Computed values

Sc<sub>2</sub>Rh<sub>3</sub>Zn<sub>2</sub> [No. 12]; DFT-r2SCAN; mean net atomic charge of Sc from Bader analysis: 1.58 e; mean net atomic charge of Rh from Bader analysis: -1.10 e; mean net atomic charge of Zn from Bader analysis: 0.08 e